First-principles data

| Crystal | Symmetry | Case | Theory | Result |
|---|---|---|---|---|
| Ge2SiC | P3m1 | Ga substitutional on Ge (next to 1 C), substituted fraction x = 1/18 | DFT-PBE | mean density of states in a window of roughly ±0.4 eV centred on EF 0.165 states/eV per atom |
| 6R-TaS2 | R3m | - | PBE+D3(BJ) | mean density of states in a window of roughly ±0.2 eV centred on EF 0.543 states/eV per atom |